{"compound": "hafnium triselenide", "space_group": "P2₁/m, No. 11", "system": "Se monovacancy, Wyckoff position 2e (0.61, 0.25, 0.83), at the chemical potential limit most favorable to the defect", "method": "r²SCAN+rVV10 with HSE06 band edges", "formation energy for E_F in the middle of the band gap [eV]": 0.63}
{"compound": "Sc₂TeS₂", "space_group": "Immm, No. 71", "system": "Te monovacancy", "method": "DD-RSH-CAM", "remark": "further charges may be stable", "trap level E_t − E_v (2+/+) [eV]": 1.67, "trap depth E_c − E_t (2+/+) [eV]": 0.10, "trap level E_t − E_v (+/0) [eV]": 1.74, "trap depth E_c − E_t (+/0) [eV]": 0.03}
{"compound": "La₂BiCuS₅", "space_group": "Pnma, No. 62", "system": "(101) surface plane, outermost layer half a plane of S, subsurface S, from the bulk band edges", "method": "r2SCAN meta-GGA", "electron affinity (EA) [eV]": 4.55}
{"compound": "BaThBr₆", "space_group": "Pmma, No. 51", "system": "H in an interstitial position", "method": "DD-RSH-CAM", "trap level E_t − E_v (+/-) [eV]": 2.92, "trap depth E_c − E_t (+/-) [eV]": 2.15}
{"compound": "Mg₂Mo₃O₈", "space_group": "P6₃mc, No. 186", "method": "r2SCAN meta-GGA", "calculated E_gap [eV]": 1.99}
{"compound": "ditellurium pentoxide", "space_group": "P2₁, No. 4", "system": "Cl incorporated on the O sublattice, lattice site 2a (0.12 0.35 0.49), host decomposition products as atomic reservoirs", "method": "r²SCAN with HSE06 band edges", "ΔE_f(q = +1) with the Fermi energy at the VBM [eV]": -0.22, "ΔE_f(q = -1) with the Fermi energy at the VBM [eV]": 4.96}
{"compound": "calcium acid pyrophosphate", "space_group": "C2/c, No. 15", "system": "Cl incorporated on the O sublattice, Wyckoff position 8f (0.19, 0.17, 0.17)", "method": "HSE06 hybrid DFT", "trap level E_t − E_v (+/-) [eV]": 4.45, "trap depth E_c − E_t (+/-) [eV]": 3.25}
{"compound": "Sr₃AlAs₃", "space_group": "Cmce, No. 64", "system": "(001) surface plane, outermost layer Sr, subsurface 2 Sr, from the bulk band edges", "method": "r²SCAN+rVV10", "IP [eV]": 3.54}
{"compound": "La₆BO₆N₃", "space_group": "Cmcm, No. 63", "system": "neutral La monovacancy, Wyckoff position 4c at (0, 0.05, 0.25), La-rich limit", "method": "r2SCAN meta-GGA", "unrelaxed formation energy E_f [eV]": 11.70}
{"compound": "NaBa₄Sb₃O₁₂", "space_group": "Im3̄m, No. 229", "system": "N incorporated on the O sublattice, Wyckoff position 12d at (0.25, 0, 0.5)", "method": "r²SCAN with HSE06 band edges", "trap level E_t − E_v (+/0) [eV]": 1.30, "trap depth E_c − E_t (+/0) [eV]": 2.28, "trap level E_t − E_v (0/-) [eV]": 2.00, "trap depth E_c − E_t (0/-) [eV]": 1.58}
{"compound": "AgGaGeSe4", "space_group": "I-4", "system": "(001) surface, ending in Ge over 2 Se, from the bulk band edges", "method": "HSE06 hybrid DFT", "electron affinity (EA) [eV]": 3.72}
{"compound": "Ag₂SiTe₃", "space_group": "P2₁/c, No. 14", "system": "(100) surface plane, outermost layer AgTe, subsurface Ag, from the bulk band edges", "method": "r²SCAN+rVV10", "IP [eV]": 5.08}
{"compound": "tetragonal germanium dioxide", "system": "germanium–oxygen divacancy", "method": "r2SCAN meta-GGA", "remark": "v_Ge–v_O can rearrange into a lower defect", "E(d = 3.35 Å) − E(nearest pair) for q = -2 (lowest found) [eV]": 2.12, "E(d = 3.45 Å) − E(nearest pair) for q = -2 (lowest found) [eV]": 1.93, "E(d = 3.93 Å) − E(nearest pair) for q = -2 (lowest found) [eV]": 2.36, "E(d = 4.33 Å) − E(nearest pair) for q = -2 (lowest found) [eV]": 1.44, "E(d = 4.41 Å) − E(nearest pair) for q = -2 (lowest found) [eV]": 1.92}
{"compound": "AgMg₂InSe₄", "space_group": "I4̄2m, No. 121", "system": "Ag on the Mg site", "method": "r²SCAN+rVV10 with HSE06 band edges", "trap level E_t − E_v (0/-) [eV]": 0.94, "trap depth E_c − E_t (0/-) [eV]": 1.28}
{"compound": "anatase TiO2", "space_group": "I41/amd", "system": "N on O's site next to N on O's site", "method": "HSE06 hybrid DFT", "remark": "N_O–N_O(+8) has rearranged away from the named sites; N_O–N_O(+8) may not be converged; a level of N_O–N_O may be missing; shallow levels aren't counted", "max. stable charge state [e]": 8}
{"compound": "BiZn₂VO₆", "space_group": "P1̄, No. 2", "system": "Bi and Zn on each other's sites, charge: 0", "method": "r2SCAN meta-GGA", "defect formation energy E_form of a closely spaced antisite pair [eV]": 1.51}